Computed values

formula  space group  case  method  remark  result
Si  Fd-3m  ordered alloy formed by replacing 1 out of every 32 Si atoms with Sn, neutral Si31Sn cell of symmetry I-43m, in shear on (111) along [11-2], other stresses relaxed  RPBE  -  Cauchy shear stress at 1.4% shear strain 0.73 GPa; Cauchy shear stress at 3.5% shear strain 1.77 GPa; Cauchy shear stress at 7% shear strain 3.35 GPa; Cauchy shear stress at 10.5% shear strain 4.66 GPa; Cauchy shear stress at 14% shear strain 5.67 GPa; Cauchy shear stress at 17.5% shear strain 6.38 GPa
Ge  Fd-3m  ordered alloy formed by replacing 1 out of every 2 Ge atoms with Si, neutral GeSi cell of symmetry F-43m, in shear on (111) along [11-2], other stresses relaxed  PBEsol  -  Cauchy shear stress at 35% shear strain 5.42 GPa
GaN  P63mc  ordered alloy with In on 1 of 2 Ga sites, wurtzite structure, neutral GaInN2 cell of symmetry P3m1, In fills whole (0001) planes, in shear on (10-10) along [-12-10], other stresses relaxed  RPBE  -  Cauchy shear stress at 21% shear strain 10.9 GPa; Cauchy shear stress at 24.5% shear strain 11.5 GPa; Cauchy shear stress at 28% shear strain 11.5 GPa; Cauchy shear stress at 29.8% shear strain 11.4 GPa; Cauchy shear stress at 31.5% shear strain 11.0 GPa
SiC  P6_3mc  4H polytype, in shear on (10-10) along [-12-10], other stresses relaxed  r2SCAN  -  Cauchy shear stress at 21% shear strain 35.2 GPa; Cauchy shear stress at 24.5% shear strain 37.7 GPa; Cauchy shear stress at 28% shear strain 38.9 GPa; Cauchy shear stress at 31.5% shear strain 38.6 GPa; Cauchy shear stress at 35% shear strain 37.2 GPa
Ti  P6_3/mmc  in shear on (0001) along [2-1-10], other stresses relaxed  RPBE  in r2SCAN the structure is unstable, or nearly so, even before it's strained; sensitive to the electronic smearing  Cauchy shear stress at 19.2% shear strain 5.37 GPa; Cauchy shear stress at 21% shear strain 5.14 GPa
AlN  P63mc  wurtzite structure, under a constant hydrostatic tension of 2 GPa, in shear on (0001) along [1-100], other stresses relaxed, stress and strain counted from the hydrostatic state  RPBE  -  Cauchy shear stress at 1.4% shear strain 1.53 GPa; Cauchy shear stress at 3.5% shear strain 3.81 GPa; Cauchy shear stress at 7% shear strain 7.43 GPa; Cauchy shear stress at 10.5% shear strain 10.7 GPa; Cauchy shear stress at 14% shear strain 13.5 GPa; Cauchy shear stress at 17.5% shear strain 15.9 GPa
GaAs  F-43m  ordered alloy with Al on 1 of 4 Ga sites, neutral Ga3AlAs4 cell of symmetry P-43m, in shear on (111) along [11-2], other stresses relaxed  r2SCAN  -  Cauchy shear stress at 1.4% shear strain 0.51 GPa; Cauchy shear stress at 3.5% shear strain 1.25 GPa; Cauchy shear stress at 7% shear strain 2.39 GPa; Cauchy shear stress at 10.5% shear strain 3.36 GPa; Cauchy shear stress at 14% shear strain 4.19 GPa; Cauchy shear stress at 17.5% shear strain 4.87 GPa
intermetallic AuAl2  Fm-3m  fluorite-type structure, in shear on (001) along [100], other stresses relaxed  PBEsol  the structure may change to another form before the highest stress  Cauchy shear stress at 10.5% shear strain 3.46 GPa; Cauchy shear stress at 14% shear strain 4.13 GPa; Cauchy shear stress at 14.9% shear strain 4.06 GPa; Cauchy shear stress at 15.8% shear strain 4.04 GPa; Cauchy shear stress at 17.5% shear strain 4.19 GPa; Cauchy shear stress at 19.2% shear strain 4.06 GPa
titanium nitride (TiN)  Fm-3m  under a constant hydrostatic pressure of 4 GPa, in shear on (110) along [1-10], other stresses relaxed, stress and strain counted from the hydrostatic state  RPBE  -  Cauchy shear stress at 1.4% shear strain 3.24 GPa; Cauchy shear stress at 3.5% shear strain 7.89 GPa; Cauchy shear stress at 7% shear strain 15.1 GPa; Cauchy shear stress at 10.5% shear strain 21.5 GPa
nickel silicide (NiSi)  Pnma  MnP-type structure, axes b < a < c, in shear on (010) along [100], other stresses relaxed  r2SCAN  not well converged with the k-mesh, so an early peak may not be real  Cauchy shear stress at 1.4% shear strain 1.96 GPa; Cauchy shear stress at 3.5% shear strain 4.85 GPa; Cauchy shear stress at 7% shear strain 9.32 GPa; Cauchy shear stress at 10.5% shear strain 13.2 GPa; Cauchy shear stress at 14% shear strain 15.7 GPa; Cauchy shear stress at 15.2% shear strain 16.1 GPa
gallium oxide (Ga2O3)  C2/m  β-gallia-type structure, axes b < c < a, β = 104°, in shear on (001) along [010], other stresses relaxed  PBEsol  -  Cauchy shear stress at 1.4% shear strain 0.67 GPa; Cauchy shear stress at 3.5% shear strain 1.64 GPa; Cauchy shear stress at 7% shear strain 3.06 GPa; Cauchy shear stress at 8.8% shear strain 3.58 GPa; Cauchy shear stress at 10.5% shear strain 3.79 GPa; Cauchy shear stress at 11.4% shear strain 3.66 GPa
Cu  Fm-3m  in shear on (111) along [-1-12], other stresses relaxed  RPBE  -  Cauchy shear stress at 1.4% shear strain 0.46 GPa; Cauchy shear stress at 3.5% shear strain 1.23 GPa; Cauchy shear stress at 7% shear strain 2.69 GPa; Cauchy shear stress at 10.5% shear strain 4.25 GPa
SiO2  P3_121  α-quartz structure, in shear on (10-11) along [-12-10], other stresses relaxed  PBEsol  the indices depend on the axes' setting, which may be turned 180° about c from the usual one  Cauchy shear stress at 21% shear strain 10.8 GPa; Cauchy shear stress at 24.5% shear strain 12.7 GPa; Cauchy shear stress at 28% shear strain 14.8 GPa; Cauchy shear stress at 31.5% shear strain 16.5 GPa; Cauchy shear stress at 33.2% shear strain 17.2 GPa; Cauchy shear stress at 35% shear strain 17.5 GPa
indium phosphide (InP)  F-43m  in shear on (001) along [110], other stresses relaxed  PBEsol  -  Cauchy shear stress at 35% shear strain 8.23 GPa
zinc oxide (ZnO)  P6_3mc  wurtzite structure, in shear on (0001) along [1-100], other stresses relaxed  PBEsol  -  Cauchy shear stress at 35.9% shear strain 7.86 GPa; Cauchy shear stress at 36.8% shear strain 7.62 GPa; Cauchy shear stress at 38.5% shear strain 6.75 GPa
barium titanium oxide (BaTiO3)  P4mm  tetragonal perovskite structure, in shear on (010) along [001], other stresses relaxed  r2SCAN  in r2SCAN the structure is unstable, or nearly so, even before it's strained  Cauchy shear stress at 12.2% shear strain 9.50 GPa; Cauchy shear stress at 14% shear strain 9.92 GPa; Cauchy shear stress at 14.8% shear strain 9.97 GPa; Cauchy shear stress at 15.8% shear strain 9.89 GPa; Cauchy shear stress at 17.5% shear strain 9.22 GPa
CaF2  Fm-3m  fluorite-type structure, in shear on (001) along [100], other stresses relaxed  r2SCAN  -  Cauchy shear stress at 1.4% shear strain 0.49 GPa; Cauchy shear stress at 3.5% shear strain 1.23 GPa; Cauchy shear stress at 7% shear strain 2.46 GPa; Cauchy shear stress at 10.5% shear strain 3.70 GPa; Cauchy shear stress at 14% shear strain 4.91 GPa; Cauchy shear stress at 17.5% shear strain 6.12 GPa
Rh  Fm-3m  under a constant hydrostatic tension of 2 GPa, in shear on (111) along [11-2], other stresses relaxed, stress and strain counted from the hydrostatic state  PBEsol  -  Cauchy shear stress at 15.6% shear strain 13.5 GPa; Cauchy shear stress at 17.5% shear strain 13.3 GPa; Cauchy shear stress at 21% shear strain 11.4 GPa
tantalum nitride (TaN)  P-6m2  WC-type structure, in shear on (11-22) along [-1-123], other stresses relaxed  PBEsol  -  Cauchy shear stress at 1.4% shear strain 4.11 GPa; Cauchy shear stress at 3.5% shear strain 10.4 GPa; Cauchy shear stress at 7% shear strain 21.4 GPa; Cauchy shear stress at 10.5% shear strain 32.5 GPa; Cauchy shear stress at 14% shear strain 43.6 GPa; Cauchy shear stress at 17.5% shear strain 54.1 GPa
C  Fd-3m  in shear on (111) along [11-2], other stresses relaxed  PBEsol  -  Cauchy shear stress at 1.4% shear strain 6.87 GPa; Cauchy shear stress at 3.5% shear strain 16.8 GPa; Cauchy shear stress at 7% shear strain 32.5 GPa; Cauchy shear stress at 10.5% shear strain 46.7 GPa; Cauchy shear stress at 14% shear strain 59.3 GPa; Cauchy shear stress at 17.5% shear strain 70.3 GPa
lithium tantalum oxide (LiTaO3)  R3c  LiNbO3-type structure, in shear on (01-12) along [0-111], other stresses relaxed  r2SCAN  -  Cauchy shear stress at 1.4% shear strain 1.26 GPa; Cauchy shear stress at 3.5% shear strain 3.14 GPa; Cauchy shear stress at 7% shear strain 6.35 GPa; Cauchy shear stress at 10.5% shear strain 9.54 GPa; Cauchy shear stress at 14% shear strain 12.4 GPa; Cauchy shear stress at 17.5% shear strain 13.9 GPa
Fe  Im-3m  in shear on (112) along [-1-11], other stresses relaxed  RPBE  functionals differ widely for this metal  Cauchy shear stress at 17.5% shear strain 5.20 GPa; Cauchy shear stress at 21% shear strain 5.07 GPa
zirconium nitride (ZrN)  Fm-3m  in shear on (001) along [110], other stresses relaxed  r2SCAN  -  Cauchy shear stress at 1.4% shear strain 1.77 GPa; Cauchy shear stress at 3.5% shear strain 4.44 GPa; Cauchy shear stress at 7% shear strain 9.02 GPa; Cauchy shear stress at 10.5% shear strain 13.8 GPa; Cauchy shear stress at 14% shear strain 18.4 GPa; Cauchy shear stress at 17.5% shear strain 22.5 GPa
hafnium oxide (HfO2)  P2_1/c  baddeleyite structure, axes a < b < c, β = 100°, in shear on (011) along [100], other stresses relaxed  PBEsol  -  Cauchy shear stress at 1.4% shear strain 1.47 GPa; Cauchy shear stress at 3.5% shear strain 3.63 GPa; Cauchy shear stress at 7% shear strain 7.05 GPa; Cauchy shear stress at 10.5% shear strain 10.2 GPa; Cauchy shear stress at 12.2% shear strain 11.6 GPa; Cauchy shear stress at 14% shear strain 12.8 GPa
LiNbO3  R3c  LiNbO3-type structure, in shear on (01-12) along [01-1-1], other stresses relaxed  r2SCAN  -  Cauchy shear stress at 15.8% shear strain 10.1 GPa; Cauchy shear stress at 16.6% shear strain 9.96 GPa
Ru  P6_3/mmc  in shear on (10-10) along [-12-10], other stresses relaxed  PBEsol  past the first instability in r2SCAN  Cauchy shear stress at 14% shear strain 23.4 GPa; Cauchy shear stress at 15.8% shear strain 24.4 GPa; Cauchy shear stress at 17.5% shear strain 24.6 GPa; Cauchy shear stress at 19.2% shear strain 24.1 GPa; Cauchy shear stress at 21% shear strain 22.5 GPa
Al  Fm-3m  in shear on (111) along [1-10], other stresses relaxed  RPBE  -  Cauchy shear stress at 1.4% shear strain 0.38 GPa; Cauchy shear stress at 3.5% shear strain 0.94 GPa; Cauchy shear stress at 7% shear strain 1.87 GPa; Cauchy shear stress at 10.5% shear strain 2.59 GPa; Cauchy shear stress at 14% shear strain 3.09 GPa
tungsten silicide (WSi2)  I4/mmm  C11b structure, in shear on (010) along [100], other stresses relaxed  RPBE  -  Cauchy shear stress at 1.4% shear strain 2.74 GPa; Cauchy shear stress at 3.5% shear strain 6.79 GPa; Cauchy shear stress at 7% shear strain 13.2 GPa; Cauchy shear stress at 10.5% shear strain 19.1 GPa; Cauchy shear stress at 14% shear strain 24.2 GPa
molybdenum silicide (MoSi2)  I4/mmm  C11b structure, in shear on (010) along [100], other stresses relaxed  RPBE  past the first instability in r2SCAN  Cauchy shear stress at 17.5% shear strain 26.7 GPa; Cauchy shear stress at 21% shear strain 29.4 GPa; Cauchy shear stress at 24.5% shear strain 31.1 GPa; Cauchy shear stress at 28% shear strain 31.7 GPa; Cauchy shear stress at 31.5% shear strain 31.1 GPa; Cauchy shear stress at 35% shear strain 6.76 GPa
Si3N4  P6_3/m  β-Si3N4-type structure, in shear on (0001) along [-12-10], other stresses relaxed  r2SCAN  -  Cauchy shear stress at 1.4% shear strain 1.54 GPa; Cauchy shear stress at 3.5% shear strain 3.85 GPa; Cauchy shear stress at 7% shear strain 7.64 GPa; Cauchy shear stress at 10.5% shear strain 11.4 GPa; Cauchy shear stress at 14% shear strain 15.0 GPa; Cauchy shear stress at 17.5% shear strain 18.6 GPa
Mo  Im-3m  under a constant hydrostatic pressure of 4 GPa, in shear on (112) along [-1-11], other stresses relaxed, stress and strain counted from the hydrostatic state  RPBE  -  Cauchy shear stress at 19.2% shear strain 15.3 GPa; Cauchy shear stress at 21% shear strain 14.7 GPa
lanthanum oxide (La2O3)  P-3m1  A-type structure, in shear on (0001) along [-12-10], other stresses relaxed  RPBE  the indices depend on the axes' setting, which may be turned 180° about c from the usual one  Cauchy shear stress at 21% shear strain 3.21 GPa; Cauchy shear stress at 24.5% shear strain 3.46 GPa; Cauchy shear stress at 28% shear strain 3.70 GPa; Cauchy shear stress at 31.5% shear strain 3.93 GPa; Cauchy shear stress at 35% shear strain 4.08 GPa; Cauchy shear stress at 38.5% shear strain 4.15 GPa